Compound	Symmetry	Method	Magnetization M [μB per atom]
LuTiN$_2$	R-3m, no. 166	r2SCAN	0.00
Sc$_2$Ti$_3$O$_9$	Cc, no. 9	r2SCAN	0.00
Hg$_3$S$_2$O$_7$	P1, no. 1	rev-vdW-DF2	0.00
Ca$_5$In$_2$Sb$_2$P$_4$	Pbam, no. 55	r2SCAN	0.00
Sc4MgP4S	I4/mmm	r2SCAN	0.00
Zn$_2$Ge$_2$As$_3$P	C2, no. 5	HSE06	0.00
SnTe$_3$O$_8$	Ia-3, no. 206	HSE06+D3	0.00
Sr$_4$SnO$_6$	R-3c, no. 167	HSE06	0.00
BeCl$_2$ (beryllium chloride)	I-42d, no. 122	r2SCAN+rVV10	0.00
galena (lead sulfide)	-	HSE06+D3	0.00
NbC (niobium carbide)	P6$_3$/mmc, no. 194	r2SCAN	0.00
BaZn$_2$O$_3$	Immm, no. 71	HSE06	0.00
Sb$_2$Te$_2$S	R3m, no. 160	r2SCAN+rVV10	0.00
HfOS (hafnium oxysulfide)	P6$_3$mc, no. 186	r2SCAN+rVV10	0.00
Na$_{12}$Sr$_2$Ca(CN$_2$)$_9$	P-3m1, no. 164	r2SCAN	0.00
BaSnO2	Cc	r2SCAN	0.00